Calculated properties

amorphous SiO2 with 4.1 F per nm², C atom (in C3H6O; bonded to 3 H and C; C-C 1.51 Å) of reacted acetone (inserted into a surface Si-O bond), coverage 0.69 per nm²
functional: HSE06 ΔSCF on r2SCAN+rVV10 geometries
remark: its lab check passed, but had no case like this; one small patch, and a learned potential made the glass; the surface is metastable, as it has a lower form; other products may be lower
C 1s BE (vs. E_vac of the adsorbate-free surface, one-point calibration to experiment): 290.48 eV